First-principles data

## a-HfO2 with a surface OH coverage of 6.7 per nm², reaction [C6H13S]* + HfCp(NMe2)3 → NMe2* + [C6H13S]Hf(C5H5)(NMe2)2 (HfCp(NMe2)3 = (cyclopentadienyl)tris(dimethylamido)hafnium) at a full inhibitor layer of hexanethiol (bound by HexSH + OH* → C6H13S* + H2O; 4.2 per nm²), less one molecule per cell,, lateral cell area 1.19 nm², under 10 Pa of gas
transition-state theory on HSE06-D3(BJ)//r2SCAN+rVV10 results
remark: not checked against measurements; from a constrained structure, not a true saddle; one patch of a glass that a learned potential made; with estimated vibrations
Arrhenius activation energy at 250 °C, relative to the adsorbed state: 1.69 eV
decadic logarithm of the rate coefficient in s⁻¹ for reaction out of the adsorbed state at 250 °C: -8.2
log10 of the back-reaction rate constant in s⁻¹ at 250 °C: -3.5
lg of the reactive collision probability at the surface at 250 °C: -19.4

## Si(111), Cl-capped at every top Si atom, with F in place of 2.6 Cl per nm², 1.15 nm² supercell
rev-vdW-DF2//r2SCAN+rVV10 results
remark: r2SCAN+rVV10 missed its lab check on level shifts
vacuum potential energy step change from the unmodified surface, relative to the deep-slab potential: 0.21 eV

## gas-phase dissociative electron attachment e⁻ + TiCl3(OiPr) → TiCl3⁻ + OiPr
ωB97M-V//ωB97X-D3(BJ) results
remark: not checked against measurements
thermodynamic threshold energy at 0 K: 1.77 eV

## PO2F → PO2 + F (gas phase)
CCSD(T)//ωB97X-D3(BJ) results
remark: not checked against measurements
bond dissociation energy at 0 K: 5.15 eV